Simulation summary

According to r2SCAN meta-GGA, LaLu3O6 (space group No. 11) has a total magnetic moment per atom of 0.00 Bohr magnetons per atom.
According to HSEsol, RbLaHf2O6 (space group No. 38) has a total magnetic moment per atom of 0.00 Bohr magnetons per atom.
According to r2SCAN meta-GGA, Cu3NbSe3S (space group No. 160) has a total magnetic moment per atom of 0.00 Bohr magnetons per atom.
According to GGA-PBE, Sm4O4Se3 (space group No. 38) (remark: 4f moments left out) has a total magnetic moment per atom of 0.00 Bohr magnetons per atom.
At the r2SCAN meta-GGA level, Cr3GeC (space group No. 63) shows a total magnetic moment per atom of 0.00 Bohr magnetons per atom.
At the r2SCAN+U level, chromium sesquioxide (Cr2O3) (space group No. 19) shows a total magnetic moment per atom of 0.00 Bohr magnetons per atom.
At the r2SCAN meta-GGA level, MgPb5 (space group No. 167) shows a total magnetic moment per atom of 0.00 Bohr magnetons per atom.
According to r2SCAN meta-GGA, TlI-type silver monochloride has a total magnetic moment per atom of 0.00 Bohr magnetons per atom.
According to r2SCAN meta-GGA, PaPtGe (space group Imm2) has a total magnetic moment per atom of 0.00 Bohr magnetons per atom.
At the r2SCAN meta-GGA level, Fe6BeAs (space group No. 225) shows a total magnetic moment per atom of 1.93 Bohr magnetons per atom.
According to r2SCAN+U, Ag3Mn2O5 (space group P-1) has a total magnetic moment per atom of 0.70 Bohr magnetons per atom.
At the r2SCAN meta-GGA level, CaTiO3 (space group P4mm) shows a total magnetic moment per atom of 0.00 Bohr magnetons per atom.
At the r2SCAN meta-GGA level, Ca2PdCuAs2 (space group No. 187) shows a total magnetic moment per atom of 0.00 Bohr magnetons per atom.
According to r2SCAN meta-GGA, Cs3Na2In3Br12 (space group P-4m2) has a total magnetic moment per atom of 0.00 Bohr magnetons per atom.
At the r2SCAN meta-GGA level, Ga5P6H3 (space group No. 1) shows a total magnetic moment per atom of 0.00 Bohr magnetons per atom.
At the r2SCAN+rVV10 level, K2Te5 (space group Cmcm) shows a total magnetic moment per atom of 0.00 Bohr magnetons per atom.